Compound & Space group & Case & Theory & Remark & Result \\
\hline
IrIn & C2/m & (010) slab, 6.7 Å thick film & DFT-PBEsol & - & surface energy per unit area 1.38 J m-2 \\
Ba$_{5}$LaO$_{6}$ & C2/m & neutral Ba vacancy defect (site 2 of 3), 36 atoms per supercell, pure elements as reference & SevenNet-l3i5 (machine-learned potential) & - & formation energy 0.45 eV \\
AuF$_{2}$ & Cmce & Cu on the Au site, on 1 of 8 sublattice sites & r2SCAN+D3(BJ) & doubtful & DOS within ~0.4 eV of E$_{F}$ 0.058 states/eV per atom; total magnetic moment per cell 0.000 Bohr magnetons; spin polarisation near the Fermi level -4.77 % \\
Ag$_{5}$Al$_{3}$ & Cm & neutral Ag vacancy defect (site 1 of 4), 32-site supercell & DFT (r2SCAN) & - & mean outward displacement of first-shell atoms from the defect site -0.043 angstrom; maximum host-atom displacement 0.074 angstrom \\
YNi$_{2}$Al$_{2}$ & I4/mmm & (100) slab, 3.9 Å thick film & r2SCAN+rVV10 & - & DOS within ~0.2 eV of E$_{F}$ 1.011 states/eV per atom \\
zinc-blende BeS & F-43m & Co substituting for Be, 1 in 27 & DFT (r2SCAN) & - & a 4.889 angstrom; mean dopant-site bond length (CN = 4) 2.235 angstrom; atomic volume change ΔΩ/Ω$_{0}$ 1.007 % \\
SrFe$_{2}$PAs & I4mm & - & DFT-PBEsol & - & DOS within ~0.4 eV of E$_{F}$ 0.652 states/eV per atom \\
HfPd$_{2}$P$_{2}$ & P$\bar{3}$m1 & (11$\bar{2}$0) slab, 3.9 Å thick film & hybrid DFT (HSE06) & - & DOS within ~0.2 eV of E$_{F}$ 0.291 states/eV per atom \\
Y4Ni3RuGa & Cm & - & DFT-PBEsol & - & DOS within ~0.4 eV of E$_{F}$ 0.739 states/eV per atom; Y$_{4}$Ni$_{4}$Ga–Y$_{4}$Ru$_{4}$Ga mixing energy (C2/m endmembers as reference) -20.02 meV per atom \\
TiPd$_{2}$Au$_{4}$ & C2/m & - & DFT-PBEsol & - & Debye temperature (elastic) 255.4 K \\
ScPd$_{14}$Zn & P4/mmm & - & r2SCAN+SOC & - & DOS within ~0.4 eV of E$_{F}$ 1.008 states/eV per atom \\
SrPtWO$_{6}$ & P312 & - & DFT-PBEsol & - & wavenumber of the lowest-lying optical phonon at the Brillouin zone centre (negative if imaginary) 95.62 1/cm \\